According to r²SCAN+rVV10, W2TiO6 (No. 187) has a theoretical electronic band gap of 0.0 eV. According to GGA-PBEsol, HfW2N3 (P21/m) has a lowest q = 0 optical phonon frequency ν_opt (minus sign if imaginary) of 109.8 cm^-1. According to HSE06 hybrid DFT, HfIr6Ge6 (P6/mmm) has a DOS within ~0.4 eV of EF of 0.183 states/eV per atom. According to SevenNet-l3i5 (machine-learned potential), Cu2PtAl3 (No. 123) (remark: without LO-TO splitting) has a highest phonon wavenumber at q = 0 (without LO–TO splitting) of 306 cm^-1.